First-principles data

amorphous HfO2 film surface with an areal OH density of 6.7/nm², reaction O-[C3H9Si]* + HfI4 → O-HfI3* + [C3H9Si]I at a full inhibitor layer of (dimethylamino)trimethylsilane (bound by SiMe3(NMe2) + H* → SiC3H9* + C2H7N; 2.5 per nm²), less one molecule per cell,, 1.19 nm² cell, gas at 10 Pa | transition-state theory on optB88-vdW//r²SCAN+rVV10 (remark: not checked against measurements; one patch of a glass that a learned potential made; with estimated vibrations) | log10 of the net rate per site in s⁻¹ at 150 °C, ignoring competing reactions -2.6 | log10 of the net rate per site in s⁻¹ at 250 °C, ignoring competing reactions -1.7 | log10 of the net rate per site in s⁻¹ at 350 °C, ignoring competing reactions -1.7
pristine Cu(111), reaction Ru(EtCp)2 → C14H17Ru* + H* (by C-H scission; Ru(EtCp)2 = bis(ethylcyclopentadienyl)ruthenium) at a full inhibitor layer of octylphosphonic acid (bound by OctPO3H2 → PC8H18O3* + ½ H2; 5.4 per nm²), 1.48 nm² cell | rev-vdW-DF2//r²SCAN+rVV10 (remark: not checked against measurements; a surface atom is drawn up, over an unknown barrier; from a constrained structure, not a true saddle; the inhibitors move aside, over an unknown barrier) | apparent activation energy relative to the separated reactants 6.53 eV | ΔE‡ (from the adsorbed state) 6.95 eV | inhibitor-induced shift in transition-state energy (inhibited minus uninhibited surface, each at its best site) 6.19 eV
clean TiN(100), (1,3-cyclohexadiene)(p-cymene)ruthenium adsorbed on a full inhibitor layer of acetylacetone (enol) (bound by Hacac → C5H7O2* + ½ H2; 3.4 per nm²), 1.78 nm² cell | transition-state theory on optB88-vdW//r²SCAN+rVV10 (remark: not checked against measurements; its electronic state is in doubt; with estimated vibrations) | Arrhenius E_a for molecular desorption at 250 °C 0.84 eV | log10 of the molecular desorption rate constant in s⁻¹ at 150 °C 8.9 | log10 of the molecular desorption rate constant in s⁻¹ at 250 °C 10.8 | log10 of the molecular desorption rate constant in s⁻¹ at 350 °C 12.1
pristine W(110), reaction SiH3(NSi2H6) → SiH3(NSi2H6)* (between the inhibitors) at a full inhibitor layer of aniline (bound by aniline → C6H6N* + ½ H2; 2.7 per nm²), 1.48 nm² cell | r²SCAN+rVV10 (remark: not checked against measurements; the inhibitors move aside, over an unknown barrier; the top may be a constrained point on the way into the layer) | apparent activation energy relative to the separated reactants -0.35 eV | ΔE‡ (from the adsorbed state) 0.30 eV